DFT results

Formula  Case  Functional  Remark  Result
β-Si3N4(0001) surface with 6.0 NH2 and 6.0 NH groups per nm²  surface N atom (bonded to H and Si, and to Sb of the adsorbate; accepting an H bond from N, donating an H bond to N; level with the adsorbate-free surface's top heavy atom) beside the adsorbed product of the step N-H* + SbCl3 → N-SbCl2* + HCl, coverage 0.67 per nm²  PBEsol ΔSCF on r2SCAN+rVV10 geometries  its lab check passed, but had no case like this; the product may have lower forms; less sure, as electrons probably drifted into a level that the hole pulls down  N 1s core ionization energy (relative to the vacuum level of the surface with no adsorbate, calibrated using one experimental peak) 401.65 eV; N 1s BE shift from the substrate signal 1.10 eV
non-crystalline HfO2 layer over a non-crystalline In2O3 underlayer  added N atom (bonded to 3 Hf at 2.12 to 2.24 Å and 1 In at 2.20 Å; at the interface) at an O vacancy with added N (charge -1; at the interface) in a stack  PBEsol ΔSCF on HSE06 geometries  atoms' shifts narrowly missed their lab check; one small model of the interface  XPS binding energy of N 1s from the valence-band edge of amorphous In2O3, with single-line calibration to experiment 393.85 eV
clean TiN(100)  surface N atom (bonded to 5 Ti, and to Si of the adsorbate; 0.1 Å above the adsorbate-free surface's top heavy atom) beside intact adsorbed SiCl2, coverage 0.86 per nm²  r2SCAN ΔSCF on r2SCAN+rVV10 geometries  its lab check passed, but had no case like this  EB(N 1s) (EF = 0, calibrated to one experimental line) 397.40 eV; N 1s BE shift from the substrate signal 0.18 eV; N 1s core-level shift excluding final-state screening, relative to the same line of the substrate 0.01 eV; final-state term of ΔEB(N 1s) relative to the substrate peak 0.17 eV
surface-hydroxylated anatase TiO2(001) (4.7 OH_t/nm²)  N atom (in C7H18NSi, which has no bond to the surface; bonded to H, 2 C and Si; donating an H bond to O) of reacted trimethyl(pyrrolidino)silane (turned into C7H18NSi (with H from the slab, with no bond to the surface)), coverage 0.78 per nm²  r2SCAN ΔSCF on r2SCAN+rVV10 geometries  its lab check passed, but had no case like this; the real surface's full reconstruction is left out; other products may be lower  N 1s core ionization energy (relative to the vacuum level of the surface with no adsorbate, calibrated using one experimental peak) 406.32 eV
fluorinated m-HfO2(-111) slab with 18.3 F atoms per nm² of surface  N atom (bonded to 3 C, and to Hf of the surface) of intact adsorbed NMe3, coverage 0.76 per nm²  PBEsol ΔSCF on r2SCAN+rVV10 geometries  its lab check passed, but had no case like this; the surface is metastable, as it has a lower form; a bond of the surface opens  N 1s core ionization energy (relative to the vacuum level of the surface with no adsorbate, calibrated using one experimental peak) 406.75 eV
clean (111) surface of copper  N atom (bonded to 3 C and Al) of intact adsorbed AlH3(NMe3), coverage 1.14 per nm²  r2SCAN ΔSCF on r2SCAN+rVV10 geometries  its lab check passed, but had no case like this; at best metastable, as a reacted form is lower; the hole is probably overscreened in this small cell  EB(N 1s) (EF = 0, calibrated to one experimental line) 401.43 eV
α-cristobalite SiO2(101) slab with single (Q3) silanols at a coverage of 4.9 nm⁻²  N atom (in H3N2Ni; bonded to H, N and Ni; accepting an H bond from O) of the adsorbed product of the step O-Ni(acac)* + N2H4 → O-Ni(NHNH2)* + Hacac (earlier: Ni(acac)2 binds at O-H and loses acac as Hacac), coverage 0.61 per nm²  r2SCAN ΔSCF on r2SCAN+rVV10 geometries  its lab check passed, but had no case like this; the product may have lower forms  N 1s core ionization energy (relative to the vacuum level of the surface with no adsorbate, calibrated using one experimental peak) 405.82 eV
bare Ge(100), with buckled dimers (p(2×2))  N atom (in C9H17N2Zr; bonded to 2 C and Zr, and to Ge of the surface) of the adsorbed product of the step ZrCp(NMe2)3 → Zr(C5H5)(NMe2)2* + NMe2*, coverage 0.78 per nm²  r2SCAN ΔSCF on r2SCAN+rVV10 geometries  its lab check passed, but had no case like this; the product may have lower forms  N 1s core ionization energy (relative to the vacuum level of the surface with no adsorbate, calibrated using one experimental peak) 403.78 eV
clean (0001) surface of titanium  N atom (in C2H6N; bonded to 2 C, and to 2 Ti of the surface) of reacted SiMe2(NMe2)2 (split into C4H10NSi (on Ti), 2 × H (on Ti) and C2H6N (on Ti)), coverage 0.84 per nm²  RPBE ΔSCF on r2SCAN+rVV10 geometries  its lab check passed, but had no case like this; other products may be lower  EB(N 1s) (EF = 0, calibrated to one experimental line) 398.57 eV
bare Si(111), with adatoms and rest atoms (2×2)  N atom (bonded to 2 C and Si, and to Si of the surface) of intact adsorbed SiMe3(NMe2), coverage 0.65 per nm²  PBEsol ΔSCF on r2SCAN+rVV10 geometries  its lab check passed, but had no case like this; the real surface's full reconstruction is left out  N 1s core ionization energy (relative to the vacuum level of the surface with no adsorbate, calibrated using one experimental peak) 405.49 eV
pristine monoclinic ZrO2(-111)  N atom (in C12H29N3Ta; bonded to 2 C and Ta; one of 2 alike) of reacted Ta(NtBu)(NEt2)3 (split into C12H29N3Ta (on O and Zr) and C4H10N (on Zr)), coverage 0.56 per nm²  r2SCAN ΔSCF on r2SCAN+rVV10 geometries  its lab check passed, but had no case like this; other products may be lower  N 1s core ionization energy (relative to the vacuum level of the surface with no adsorbate, calibrated using one experimental peak) 403.47 eV
In2O3(111) (bixbyite, hydroxylated, bridging OH: 3.4 nm⁻²)  N atom (in C8H24N4Ta; bonded to 2 C and Ta; accepting an H bond from O; one of 2 alike) of the adsorbed product of the step O-H* + Ta(NMe2)5 → O-Ta(NMe2)4* + HNMe2, coverage 0.56 per nm²  PBEsol ΔSCF on r2SCAN+rVV10 geometries  its lab check passed, but had no case like this; the product may have lower forms  N 1s core ionization energy (relative to the vacuum level of the surface with no adsorbate, calibrated using one experimental peak) 402.50 eV